crystal & system & theory & remark & result \\
\hline
aqueous Si-N scission of Si(NH2)(OH)2-N(SiH3)2 (SiN cluster model) by 2 HF & 3 further explicit waters, etchant at 1 mol/L, its parts already together, associative path & r2SCAN-D4/SMD//B3LYP-D4 & this method missed its lab check; probably overstates the barrier, as another protonated group would leave first; ωB97M-V's Si-N barriers are far below those from measured etch rates & Gibbs energy barrier at 25 °C (largest rise from the reactants or any minimum reached first) 29.7 kJ/mol; log10 of the Eyring rate per bond in s⁻¹ (25 °C, 1 mol/L of preassociated etchant) 7.6 \\
aqueous ScCl2(H2O)-OSc(OH)2(H2O) + F⁻ reaction (Sc–O cleavage, Sc2O3 cluster model) & 3 further explicit waters, etchant at 1 mol/L, a path on which the metal first binds the new group & PBE0-D3(BJ)/SMD//B3LYP-D4 & this method missed its lab check; another path, with a much lower barrier, may be taken instead; the metal has fewer neighbors than in many solids, so may react far more easily than its film; the metal may hold too few waters; ωB97M-V's barriers on metals are below measured ones; forms with a further bridge, which can be much lower, were left out & Gibbs energy barrier at 25 °C (largest rise from the reactants or any minimum reached first) 43.8 kJ/mol; log10 of the Eyring rate per bond in s⁻¹ (25 °C, 1 mol/L of etchant) 5.1 \\